Calculated properties

When RhSn2 in I4/mcm, tetragonal is calculated with r2SCAN, the bulk modulus is 122 GPa.
We ran r2SCAN on AlIrO4 in Cmmm, orthorhombic and found that its bulk modulus is 250 GPa.
When NdPmF6 in P321, trigonal is calculated with r2SCAN, the bulk modulus is 127 GPa.
When Ni2CuSi in Fm-3m, cubic is calculated with r2SCAN, the bulk modulus is 218 GPa.
When NbBe2C2 in P-3m1, trigonal is calculated with r2SCAN, the bulk modulus is 252 GPa.
When Pb3BiIr4O14 in Pmma, orthorhombic is calculated with r2SCAN, the bulk modulus is 177 GPa.
When MgSnN2 in P-4m2, tetragonal is calculated with r2SCAN+rVV10, the bulk modulus is 140 GPa.
We ran r2SCAN+rVV10 on NaCu9 in P-3 and found that its bulk modulus is 44 GPa.